Simulation summary

According to r²SCAN, a Ga atom (bonded to 4 O; 2.82 Å from the defect) at interstitial H (charge +1; as a hydroxyl; nearest metals Zn at 2.5 Å, Ga at 2.5 Å, Zn at 2.5 Å, Zn at 2.6 Å and Ga at 2.8 Å) in amorphous Ga-Zn mixed oxide with a molar Ga-to-Zn ratio of 1:1 (remark: not checked against measurements; a learned potential made the glass; includes a lasting rearrangement of the glass; without the cell's charged background, about 0.2 eV higher per unit of positive charge; with the core hole its sign may differ) has a Ga 1s binding energy shift in the initial-state approximation, relative to the Ga mean in the pristine film of 0.43 eV and a change in the atom's initial-state Ga 1s binding energy on introducing the defect of 0.43 eV.